DFT results

According to r2SCAN, a neutral Mg vacancy in MgYNi4 [No. 216] (24-atom cell) has a mean outward shift of the defect site's first shell of neighbours of 0.004 Å and a largest shift of a host atom of 0.281 Å.
According to r2SCAN, a neutral Zn-on-Mg antisite in Ca5MgZn2 [No. 69] (32-atom cell) has a mean outward shift of the defect site's first shell of neighbours of -0.074 Å and a largest shift of a host atom of 0.120 Å.
At the PBEsol level, a neutral In vacancy (site 2 of 3) in In5Sn2Bi4 [No. 10] (33-atom cell) shows a mean outward shift of the defect site's first shell of neighbours of -0.109 Å and a largest shift of a host atom of 0.332 Å.
At the r2SCAN level, a neutral Ru-on-As antisite in ThCr2Si2-type BaRu2As2 [No. 139] (25-atom cell) shows a mean outward shift of the defect site's first shell of neighbours of -0.203 Å and a largest shift of a host atom of 0.333 Å.
At the r2SCAN level, a neutral Si-on-Ni antisite in CoNiCuSi [No. 216] (32-atom cell) shows a mean outward shift of the defect site's first shell of neighbours of 0.056 Å and a largest shift of a host atom of 0.132 Å.
At the r2SCAN level, a neutral O vacancy (site 1 of 4) in CaNbSi2O7 [No. 5] (33-atom cell) shows a mean outward shift of the defect site's first shell of neighbours of -0.241 Å and a largest shift of a host atom of 0.266 Å.
At the r2SCAN level, a neutral Si vacancy in Nb2VSi2 [No. 127] (30-atom cell) shows a mean outward shift of the defect site's first shell of neighbours of -0.032 Å and a largest shift of a host atom of 0.158 Å.
At the r2SCAN level, a neutral Ti vacancy (site 2 of 2) in Ti4Nb3N7 [No. 12] (42-atom cell) shows a mean outward shift of the defect site's first shell of neighbours of 0.070 Å and a largest shift of a host atom of 0.137 Å.
According to r2SCAN, a neutral Cd vacancy (site 4 of 6) in MgCd3S3Te [No. 8] (32-atom cell) has a mean outward shift of the defect site's first shell of neighbours of -0.311 Å and a largest shift of a host atom of 1.158 Å.
According to r2SCAN+D3(BJ), a neutral Ta vacancy in TaPtTe5 [P21/m] (28-atom cell) has a mean outward shift of the defect site's first shell of neighbours of 0.201 Å and a largest shift of a host atom of 0.538 Å.
According to r2SCAN, a neutral Ba vacancy in BaCaMg [No. 107] (27-atom cell) has a mean outward shift of the defect site's first shell of neighbours of -0.019 Å and a largest shift of a host atom of 0.212 Å.
At the r2SCAN level, a neutral Pt vacancy (12-fold site) in Pt5SnP [No. 123] (28-atom cell) shows a mean outward shift of the defect site's first shell of neighbours of -0.064 Å and a largest shift of a host atom of 0.081 Å.
At the HSE06 level, a neutral O vacancy (site 1 of 2) in Sr3MoO6 [No. 148] (40-atom cell) shows a mean outward shift of the defect site's first shell of neighbours of 0.115 Å and a largest shift of a host atom of 1.146 Å.
At the r2SCAN level, a neutral Cs vacancy in CsSnF3 [No. 62] (40-atom cell) shows a mean outward shift of the defect site's first shell of neighbours of 0.139 Å and a largest shift of a host atom of 0.676 Å.
At the HSE06 level, a neutral Al-on-B antisite in GaAlBP3 [No. 156] (54-atom cell) shows a mean outward shift of the defect site's first shell of neighbours of 0.260 Å and a largest shift of a host atom of 0.289 Å.
According to r2SCAN, a neutral Mg vacancy in MgY2ZrO6 [No. 14] (40-atom cell) has a mean outward shift of the defect site's first shell of neighbours of 0.086 Å and a largest shift of a host atom of 0.173 Å.
According to r2SCAN, a neutral Ge vacancy (next to 2 Ge and 2 Si) in Ge2Si3 [No. 74] (50-atom cell) has a mean outward shift of the defect site's first shell of neighbours of -0.265 Å and a largest shift of a host atom of 0.402 Å.
According to HSE06, a neutral Cd-on-Mg antisite in MgCdO2 [No. 59] (32-atom cell) has a mean outward shift of the defect site's first shell of neighbours of 0.117 Å and a largest shift of a host atom of 0.135 Å.
At the r2SCAN level, a neutral Rh-on-Y antisite in YRhZn [No. 157] (27-atom cell) shows a mean outward shift of the defect site's first shell of neighbours of -0.079 Å and a largest shift of a host atom of 0.287 Å.
At the r2SCAN level, a neutral Li vacancy (site 3 of 3) in Li3LuBr6 [No. 5] (30-atom cell) shows a mean outward shift of the defect site's first shell of neighbours of 0.073 Å and a largest shift of a host atom of 0.112 Å.
At the r2SCAN level, a neutral Cd vacancy (site 4 of 4) in MgCd4Hg3S8 [No. 156] (48-atom cell) shows a mean outward shift of the defect site's first shell of neighbours of -0.067 Å and a largest shift of a host atom of 0.169 Å.
At the PBEsol level, a neutral Ga-on-As antisite (site 4 of 4) in Ga7P2As4Sb [No. 8] (42-atom cell) shows a mean outward shift of the defect site's first shell of neighbours of -0.013 Å and a largest shift of a host atom of 0.057 Å.
According to r2SCAN, a neutral Al vacancy in SrAl2Te4 [No. 66] (28-atom cell) has a mean outward shift of the defect site's first shell of neighbours of -0.140 Å and a largest shift of a host atom of 0.609 Å.
At the r2SCAN level, a neutral Ga vacancy (site 3 of 3) in Ga3Al3NAs5 [Pm] (24-atom cell) shows a mean outward shift of the defect site's first shell of neighbours of -0.211 Å and a largest shift of a host atom of 0.219 Å.